First-principles data

Mo3Ga2B2 (Immm); r2SCAN; mean nearest-neighbour (NN) distance of gallium for a coordination number of 2 2.193 Å